DFT results

[optB88-vdW//r2SCAN+rVV10] amorphous SiO₂ surface bearing 4.1 OH groups per nm², inhibitor layer of octylphosphonic acid (bound by OctPO3H2 + OH* → PC8H18O3* + H2O), surface cell area 1.45 nm² (remark: r2SCAN+rVV10 missed its lab check on layers' densities and losses; one patch of a glass that a learned potential made; the slab has a lower form): saturation coverage, until sites run out or further molecules gain over 0.6 eV less than the first = 4.1 molecules per nm²
[optB88-vdW//r2SCAN+rVV10] bare amorphous HfO2, inhibitor layer of (dimethylamino)trimethylsilane (bound by SiMe3(NMe2) → SiC3H9* + C2H6N*), 1.19 nm² cell (remark: r2SCAN+rVV10 missed its lab check on layers' densities and losses; one more molecule would fit; one patch of a glass that a learned potential made; sensitive to the site): saturation coverage, until sites run out or further molecules gain over 0.8 eV less than the first = 1.7 molecules per nm²
[optB88-vdW//r2SCAN+rVV10] clean Mo(110) surface, inhibitor layer of butyltrihydroxysilane (bound by Si(nBu)(OH)3 → SiC4H11O3* + ½ H2), surface cell area 1.54 nm² (remark: r2SCAN+rVV10 missed its lab check on layers' densities and losses; its electronic state is in doubt): saturation coverage, until sites run out or further molecules gain over 1.7 eV less than the first = 5.2 molecules per nm²
[RPBE//r2SCAN+rVV10] clean W(110) surface, inhibitor layer of methoxytrimethylsilane (bound by SiMe3(OMe) → SiC4H11O* + ½ H2), surface cell area 1.48 nm² (remark: r2SCAN+rVV10 missed its lab check on layers' densities and losses; a molecule has in effect broken): saturation coverage, until sites run out or further molecules gain over 0.9 eV less than the first = 2.0 molecules per nm²
[RPBE//r2SCAN+rVV10] clean Ru(0001) surface, inhibitor layer of (dimethylamino)dimethyl(3,3,3-trifluoropropyl)silane (bound by SiMe2(C2H4CF3)(NMe2) → SiC7H15NF3* + ½ H2), surface cell area 1.57 nm² (remark: r2SCAN+rVV10 missed its lab check on layers' densities and losses): saturation coverage, until sites run out or further molecules gain over 1.3 eV less than the first = 1.9 molecules per nm²
[optB88-vdW//r2SCAN+rVV10] amorphous Al₂O₃ surface bearing 7.2 OH groups per nm², inhibitor layer of 1,2-ethanedithiol (bound by ethanedithiol + OH* → C2H5S2* + H2O), surface cell area 1.11 nm² (remark: r2SCAN+rVV10 missed its lab check on layers' densities and losses; one patch of a glass that a learned potential made; the full layer is unfavourable at 200 °C and 100 Pa; the slab has a lower form): saturation coverage, until sites run out or further molecules gain over 0.5 eV less than the first = 2.7 molecules per nm²
[rev-vdW-DF2//r2SCAN+rVV10] pristine TiN(100), inhibitor layer of butylsilane (bound by SiH3(nBu) → SiC4H11* + ½ H2), surface cell area 1.78 nm² (remark: r2SCAN+rVV10 missed its lab check on layers' densities and losses; its electronic state is in doubt; the full layer is unfavourable at 200 °C and 100 Pa): saturation coverage, until sites run out or further molecules gain over 0.5 eV less than the first = 5.6 molecules per nm²
[ωB97M-V//r2SCAN+rVV10] β-phase Si₃N₄(0001) covered by 6.0 OH and 6.0 NH per nm², inhibitor layer of (dimethylamino)trimethylsilane (bound by SiMe3(NMe2) + H* → SiC3H9* + C2H7N), surface cell area 1.50 nm² (remark: r2SCAN+rVV10 missed its lab check on layers' densities and losses; the slab has a lower form): saturation coverage, until sites run out or further molecules gain over 0.5 eV less than the first = 2.0 molecules per nm²
[rev-vdW-DF2//r2SCAN+rVV10] clean Cu(111) surface, inhibitor layer of iodoethane (bound by EtI → C2H5* + I*), surface cell area 1.48 nm² (remark: r2SCAN+rVV10 missed its lab check on layers' densities and losses): saturation coverage, until sites run out or further molecules gain over 0.5 eV less than the first = 2.7 molecules per nm²